DFT results

* the product complex of the gas-phase ligand exchange AlH(CH3)2 + BBr3 → AlH(CH3)Br + BBr2CH3, singlet: ωB97X-D3(BJ) Mayer bond order of the extra hydrogen–boron bond connecting the two reactant fragments 0.59, net Hirshfeld charge on the first reactant moiety 0.21 e